## triclinic ordered Zn0.4Cd0.2Hg0.4Se0.4Te0.6 (P1), Cm atomic arrangement with 46% mixed pairs
PET-OMAD-S (machine-learned potential) results
energy measured from that of the Cm ordering with an unlike-pair fraction of 54%: 1.221 meV per atom